PBEsol ΔSCF on r2SCAN+rVV10 geometries predicts that a surface Cu atom (bonded to H and 9 Cu, and to Si of the adsorbate; 0.1 Å above the adsorbate-free surface's top heavy atom) beside reacted SiH3(NiPr2) (split into C6H16NSi (on Cu) and H (on Cu)) on clean Cu(111) (surface concentration Γ = 1.14 nm⁻²) (remark: its lab check passed, but had no case like this; other products may be lower) has a Cu 2p3/2 BE (vs. EF, one-point calibration to experiment) of 933.16 eV and a Cu 2p3/2 binding energy shift relative to the substrate peak of 0.35 eV.